Computed values

When the aqueous equilibrium [TiO(C2H4O2)(H2O)4]²⁺ + C2H4O2 ⇌ [TiO(C2H4O2)2(H2O)3]²⁺ + H2O (ligand, in any protonation state: acetate) is calculated with DLPNO-CCSD(T)/CBS//B3LYP-D4 plus ωB97M-V/SMD solvation with no outer waters (remark: not checked against measurements, and ωB97M-V/SMD's mean absolute error on binding constants is 9.3 log units), the logarithmic equilibrium constant log K at 25 °C is -4.3.
We ran rev-vdW-DF2 on HCHO* on C2H5-precovered Ru(0001), 5.9 C2H5 nm⁻² (cell cross-section 1.02 nm^2) (remark: this method missed its lab check on clean surfaces) and found that its E_ads (negative if bound) is -0.82 eV and its change in adsorption energy relative to the clean surface (positive = weaker binding) is 0.57 eV.
We ran DFT-r2SCAN on an In atom (bonded to 5 O; 2.84 Å from the defect) at interstitial H (charge +1; as a hydroxyl; nearest metals In at 2.6 Å, In at 2.7 Å, In at 2.7 Å, In at 2.8 Å and In at 2.8 Å) in amorphous indium zinc oxide with an atomic In:Zn ratio of 5:1 (remark: such values missed their lab check, which had only other elements; a learned potential made the glass) and found that its C_Q(¹¹⁵In) is -200 MHz and its η_Q is 0.45.
We ran r2SCAN+rVV10 on a surface O atom (bonded to Al, and to Hf of the adsorbate; level with the adsorbate-free surface's top heavy atom) beside the adsorbed product of the step O-H* + Hf(NEtMe)4 → O-Hf(NEtMe)3* + HNEtMe on hydroxylated α-Al2O3(0001) (5.1 terminal OH/nm², 5.1 bridging OH/nm²) (0.73 nm⁻² coverage) (remark: the product may have lower forms) and found that its interatomic distance between bonded O and Al atoms is 1.68 Å and its O–Hf bond length to the adsorbate is 1.95 Å.
When a C atom (in C5H7O2; bonded to O and 2 C; one of 2 alike) of reacted acetylacetone (enol) (split into C5H7O2 (on Zn) and H (on O)) on ZnO(10-10) (wurtzite, clean surface) (0.75 nm⁻² coverage) is calculated with r2SCAN ΔSCF on r2SCAN+rVV10 geometries (remark: not checked against measurements; other products may be lower), the initial-state part of the C 1s shift (relative to C bonded to O and 2 C in gaseous Hacac, C-O 1.25 Å, C-C 1.43 to 1.50 Å) is 0.70 eV.
When InAlP2 (P-4m2) with Ge on 6.25% of the In sites (6.8×10²⁰ cm⁻³) (ordered alloy, periodic array of neutral dopants, at the undoped r2SCAN lattice, no spin-orbit coupling) is calculated with DFT-r2SCAN (remark: not checked against measurements), the calculated bandgap of the undoped material is 1.920 eV.
We ran r2SCAN+rVV10 on a lone Cu adatom on a coherently strained 2 ML Cu overlayer on Mo(110) (remark: not checked against measurements; the search for paths was incomplete; a lower route may have been missed; it may sink or react before it hops; the adatom is partly embedded, or the surface buckles under it; the added element's arrangement is assumed) and found that its lowest-barrier direction's hop activation energy is 0.217 eV and its hopping diffusion barrier E_hop along the next-easiest direction after the easiest is 0.280 eV.
When the non-polar Pbcn phase of HfO2 with 6.25% of the cations replaced by Sn (0% biaxial strain relative to the polar phase's (001) plane, lowest-energy orientation for this phase, one Hf30Sn2O64 SQS cell) is calculated with HSE06 on r2SCAN+rVV10 geometries (remark: not checked against measurements), the calculated energy gap (counting any defect levels) is 5.92 eV.